Computed values

Formula, Symmetry, Case, Theory, Remark, γ_surf [J m-2]
Mg4Ir7Si6, Im-3m, (321) surface, r2SCAN, -, 1.79
Bi3LiO8(130) slab, "Cmmm, #65", -, r2SCAN+rVV10, -, 0.98
Mn2Co2Ni2SnGe, P-4m2, (111) surface, r2SCAN, -, 1.78
SnRhBr5(10-1) slab, "P21, #4", -, r2SCAN, -, 0.02
HgAuMn(110) slab, "I4mm, #107", -, r2SCAN, -, 0.70
HfLuSr3O5N(110) slab, "Cc, #9", -, r2SCAN, may be polar, 1.21
PdLu2(105) slab, "I4/mmm, #139", -, r2SCAN+rVV10, -, 1.32
Be2ZnS3(11-21) slab, "P61, #169", -, r2SCAN, -, 0.71
Hf3Zr9O4, R32, (10-10) surface, r2SCAN, -, 1.98
In2PdI8(10-1) slab, "C2/m, #12", -, r2SCAN+rVV10, -, 0.14
LaReO7C(010) slab, "Iba2, #45", -, r2SCAN+rVV10, -, 0.24
Fe2Mn6V7(010) slab, "P2/m, #10", -, r2SCAN, -, 2.27
AlAu2O2(01-12) slab, "R-3m, #166", -, r2SCAN, -, 1.05
V4Li2O11(010) slab, "C2/m, #12", -, r2SCAN+U+rVV10, -, 0.37
Ga5Cd2Cu4Na(110) slab, "P4/mbm, #127", -, r2SCAN, -, 0.73
In2Th2Na2N(0001) slab, "P-3m1, #164", -, r2SCAN+rVV10, -, 0.32